DFT results

| crystal | case | functional | remark | core-level C 1s binding-energy shift (relative to C bonded to H and 2 C in gaseous pyridine, a mean over 3 such atoms) [eV] |
|---|---|---|---|---|
| a-Al<sub>2</sub>O<sub>3</sub> (7.2 F/nm²) | C atom (bonded to H and 2 C; one of 3 alike) of intact adsorbed pyridine, surface coverage 0.90 nm⁻² | PBEsol ΔSCF on r2SCAN+rVV10 geometries | not checked against measurements; one small patch, and a learned potential made the glass; the surface is metastable, as it has a lower form | 1.18 |